Calculated properties

Calculations on tetragonal LaPdRuSn2 [I-4m2] with PBE yield a cell volume per atom of 23 Å3/atom. With PET-OMat-S (machine-learned potential), we obtain for rhombohedral IrCo [R-3m] (uniaxial [11-20] strain of +3.6%) an elastic strain energy of 17.91 meV/atom and a uniaxial stress (tension positive) of 11.82 GPa. With PBEsol, we obtain for rhombohedral Ni3Au3Sn2 [R-3m] a cell volume per atom of 16 Å3/atom. With r²SCAN, we obtain for famatinite Cu3SbS4 [I-42m] ((100) plane strained biaxially by +3%, remaining dimensions unchanged) a mean distance to the closest neighbouring atom of 2.354 Å, a minimum first-shell coordination distance d_min of S of 2.335 Å and a maximum first-shell bond length around sulfur of 2.477 Å. Calculations on PbMg2SeTe2 [Imm2] with MACE-MPA-0 (machine-learned potential) yield a cell volume per atom of 37 Å3/atom. With PBEsol+D3, we obtain for a 2D sheet of Zn2PBr (-0.75% uniaxial strain along the shortest lattice vector) (remark: doubtful) an IP of 4.3 eV. With PBEsol, we obtain for orthorhombic K3TaNb2O9 [Cmmm] ((001) plane strained biaxially by +1.6%) a cell volume per atom of 13 Å3/atom. With PBEsol, we obtain for monoclinic BaCdN2C2S2Cl2 [Pm] (remark: doubtful) an orientationally averaged effective hole mass (harmonic average) of 2.857 m_0. Calculations on rock-salt NbC [Fm-3m] (-0.8% biaxial strain in the (001) plane) with MEAM (force field) yield an elastic strain energy of 2.849 meV/atom and an average in-plane normal stress (+ tensile, − compressive) of -4.894 GPa. Calculations on monoclinic WMo3S8 [Pm] with r²SCAN+D3(BJ) yield an average of the 3 shortest interatomic distances from the S site of 2.431 Å. With PET-OMat-S (machine-learned potential), we obtain for trigonal CdZn2S2Te [P3m1] ((11-20) plane strained biaxially by +1%, remaining dimensions unchanged) an elastic strain energy of 1.870 meV/atom and an average in-plane normal stress (+ tensile, − compressive) of 1.168 GPa. With PET-OMAD-S (machine-learned potential), we obtain for orthorhombic In2BP2As [Imm2] a cell volume per atom of 21 Å3/atom.